DFT results

- As2LaP [No. 6], at a temperature of 600 K: DFT-r2SCAN (remark: metallic, and in good metals electrons carry most of the heat; the lattice part leaves out scattering by electrons, so may be too high) lattice thermal conductivity (a) 2.2 W/(m K), lattice thermal conductivity (b) 3.5 W/(m K), lattice thermal conductivity (c) 2.4 W/(m K)
- Ba4Lu6O13 [No. 45]: DFT-r2SCAN electron Frohlich coupling 2.34, electron polaron binding 126 meV, electron polaron mass 0.79 m_e, hole Frohlich coupling 4.05, hole polaron binding 227 meV, mean longitudinal polar phonon 52 meV
- stannite-type copper magnesium tin selenide: DFT-r2SCAN nearest neighbours (Cu–Se) 2.42 Å, nearest neighbours (Mg–Se) 2.58 Å, nearest neighbours (Sn–Se) 2.58 Å
- Ca2GaS5Sc [No. 36], n-type carriers: HSE06 with spin–orbit coupling Seebeck coefficient at 300 K (doping 1e+18 per cm³) -447 μV/K, Seebeck coefficient at 300 K (doping 1e+19 per cm³) -254 μV/K, Seebeck coefficient at 300 K (doping 1e+20 per cm³) -99 μV/K, Seebeck coefficient at 300 K (doping 1e+21 per cm³) -25 μV/K
- Ca3I3P [No. 214]: r²SCAN+rVV10 mean on site force constant (Ca) 73 N/m, mean on site force constant (P) 105 N/m, mean on site force constant (I) 48 N/m
- low-temperature 2H-barium manganite: r²SCAN+U mean phonon frequency (Ba) 91 cm-1, mean phonon frequency (Mn) 341 cm-1, mean phonon frequency (O) 426 cm-1
- CaMg3O4 [No. 47], at a temperature of 600 K: DFT-r2SCAN lattice thermal conductivity (a) 6.3 W/(m K), lattice thermal conductivity (b) 4.7 W/(m K), lattice thermal conductivity (c) 4.2 W/(m K)
- SiS (silicon monosulfide) [No. 36], at a temperature of 300 K: r²SCAN+rVV10 median speed (heat carriers along the worst direction) 1.7 km/s, median lifetime (heat carriers along the worst direction) 30 ps
- SeS2 (selenium disulfide) [No. 1], n-type carriers: HSE06 with spin–orbit coupling highest power factor over relaxation time (300 K) 10 ×10¹⁰ W/(m K² s), highest power factor over relaxation time (600 K) 30 ×10¹⁰ W/(m K² s), highest power factor over relaxation time (900 K) 46 ×10¹⁰ W/(m K² s)
- AlH5Sr [No. 57], at a temperature of 600 K: DFT-r2SCAN lattice thermal conductivity within one 100 nm grain (a) 1.6 W/(m K), lattice thermal conductivity within one 100 nm grain (b) 2.0 W/(m K), lattice thermal conductivity within one 100 nm grain (c) 2.7 W/(m K)
- PbS2 (lead(IV) sulfide) [No. 205], positive charge carriers (holes): HSE06 with spin–orbit coupling highest power factor over relaxation time (with a coefficient of at least 100 microvolt per K, 300 K) 5.3 ×10¹⁰ W/(m K² s)
- ordered Ga0.5Al0.5F3 [No. 148], at a temperature of 300 K: DFT-r2SCAN lattice thermal conductivity (a) 11 W/(m K), lattice thermal conductivity (b) 11 W/(m K), lattice thermal conductivity (c) 15 W/(m K)